Calculated properties

- hexagonal K2GeF6 (space group P6_3mc, #186): r2SCAN shifted to the HSE06 gap direct absorption onset at α = 1 μm⁻¹ 9.27 eV, calculated E_onset − Eg 0.48 eV, direct absorption onset at α = 10 μm⁻¹ 9.58 eV, direct absorption coefficient at 589 nm 0.00 per μm, photovoltaic efficiency limit of a 0.5 μm film from direct optical transitions 0.0 %
- C6H6KNaO7 (space group P-1): r2SCAN+rVV10 shifted to the HSE06 gap direct absorption onset at α = 1 μm⁻¹ 6.65 eV, calculated E_onset − Eg 0.16 eV, direct absorption onset at α = 10 μm⁻¹ 7.33 eV, direct absorption coefficient at 589 nm 0.00 per μm, photovoltaic efficiency limit of a 0.5 μm film from direct optical transitions 0.0 %